First-principles data

[GGA-PBEsol] ordered Ga₀.₅Al₀.₅As [Cm, No. 8]: cell volume per atom = 22.8 Å³/atom